Computed values

crystal & space group & system & functional & remark & principal ⁴⁷Ti hyperfine value (smallest in size) [MHz] & principal ⁴⁷Ti hyperfine value (middle in size) [MHz] & principal ⁴⁷Ti hyperfine value (largest in size) [MHz] & core-polarization part of the isotropic ⁴⁷Ti hyperfine coupling [MHz] \\
\hline
rutile TiO2 & P42/mnm & Os on Ti's site, charge -1, spin 1/2, about C2h symmetry, nucleus: Ti with 6 O at 1.87 to 2.05 Å, 2.84 Å from the atom with the most spin, mean of 2 alike & HSE06 hybrid DFT & hardly checked against measurements for such a metal & -0.02 & -0.45 & -1.04 & -0.53 \\
monoclinic ZrO2 & P21/c & Ti on Zr's site next to a vacancy of O, charge +1, spin 1/2, on the O site with 3 Zr at a mean 2.09 Å, about C1 symmetry, nucleus: Ti with 6 O at 1.95 to 2.33 Å, part of the defect and with the most spin & HSE06 hybrid DFT & transition-metal guests' couplings missed their lab check; much of the isotropic part may be the PAW potential's error; the orbital term is left out, and may be large & 9.08 & 12.4 & 59.8 & 55.6 \\
magnesium monoxide & - & Ti-on-Mg substitution adjacent to a F-on-O substitution (TiMg–FO), charge 0, spin 3/2, about Cs symmetry, nucleus: Ti with 5 O at 2.22 to 2.23 Å and 1 F at 2.28 Å, part of the defect and with the most spin & HSE06 hybrid DFT & transition-metal guests' couplings missed their lab check; much of the isotropic part may be the PAW potential's error; the orbital term is left out, and may be large & 14.7 & 17.7 & 19.1 & 38.4 \\
tetragonal strontium titanium trioxide & I4/mcm & Au-on-Ti substitution (AuTi), charge -2, spin 1/2, about C1 symmetry, nucleus: Ti with 6 O at 1.82 to 2.07 Å, 3.9 Å from the atom with the most spin & HSE06 hybrid DFT & hardly checked against measurements for such a metal; this charge is never the stable one; some of the distortion may be the host's own & -4.12 & -4.43 & -7.87 & 1.83 \\
monoclinic hafnium(IV) oxide & P21/c & interstitial O adjacent to a Ti-on-Hf substitution (O_i–Ti_Hf), charge -1, spin 1/2, about C1 symmetry, nucleus: Ti with 7 O at 1.86 to 2.52 Å, part of the defect, 3.61 Å from the atom with the most spin & HSE06 hybrid DFT & transition-metal guests' couplings missed their lab check; this charge is never the stable one & 0.00 & -0.09 & -0.26 & -0.08 \\
β-gallium sesquioxide & - & Ti-on-Ga substitution adjacent to a Ca-on-Ga substitution (TiGa–CaGa), charge +1, spin 1/2, on the Ga site with 6 O at a mean 2.00 Å and the Ga site with 6 O at a mean 2.00 Å, about C1 symmetry, nucleus: Ti with 6 O at 1.81 to 2.11 Å, part of the defect, 5.12 Å from the atom with the most spin & HSE06 hybrid DFT & transition-metal guests' couplings missed their lab check & 0.03 & 0.03 & -0.05 & -0.01 \\
cubic diindium trioxide & - & interstitial O adjacent to a Ti-on-In substitution (O_i–Ti_In), charge +2, spin 1/2, on the In site with 6 O at a mean 2.19 Å, about C1 symmetry, nucleus: Ti with 7 O at 1.91 to 2.13 Å, part of the defect, 2.13 Å from the atom with the most spin & HSE06 hybrid DFT & transition-metal guests' couplings missed their lab check & 0.81 & 0.97 & 1.66 & -0.88 \\
HfSiO4 & I41/amd & N on O's site next to Ti on Hf's site, charge 0, spin 1/2, about Cs symmetry, nucleus: Ti with 7 O at 2.01 to 2.27 Å and 1 N at 2.06 Å, part of the defect, 2.06 Å from the atom with the most spin & HSE06 hybrid DFT & transition-metal guests' couplings missed their lab check & 3.48 & 4.47 & 4.81 & -1.54 \\